Simulation summary

Formula & Symmetry & Method & Remark & Result \\
\hline
Ru2Al3 & I4/mmm, tetragonal & PBE & doubtful & mean density of states in a window of roughly ±0.2 eV centred on EF 0.287 states/eV per atom \\
CoTi3 & P4/mmm, tetragonal & WC & - & mean density of states in a window of roughly ±0.2 eV centred on EF 1.188 states/eV per atom; average vF 2.311 10⁵ m/s; spin polarisation of the electronic states near the Fermi level -5.10 %; maximum spin magnetic moment on a single atom 0.376 μB \\
C15 LaNi2 & - & PBEsol & - & mean density of states in a window of roughly ±0.2 eV centred on EF 0.587 states/eV per atom; unscreened plasma energy averaged over polarisation directions 3.678 eV; orientationally averaged ρλ figure of merit 15.35 10⁻¹⁶ Ω m² \\
LuZnSn & F-43m, cubic & r2SCAN & - & mean density of states in a window of roughly ±0.2 eV centred on EF 0.445 states/eV per atom; average vF 7.099 10⁵ m/s \\